Calculated properties

r2SCAN gives the Ru5TaSi4 (101) surface [P4/mmm, No. 123] (d_slab = 5.7 Å) a surface energy γ of 2.66 J/m2. HSE12s gives the ZnSc2N (110) surface [Cmcm, No. 63] (d_slab = 9.3 Å) (remark: doubtful: it includes the strain energy of another functional's geometry) a surface energy γ of 1.82 J/m2.